DFT results

MoSi2 on a Si(001) substrate, with segregated Te was studied in DFT-r2SCAN, where its interface energy per unit area equals 1.71 J/m².

Within DFT-r2SCAN, YRh2 on a 6H-SiC(000-1) substrate is found to have an interface energy per unit area of 1.03 J/m².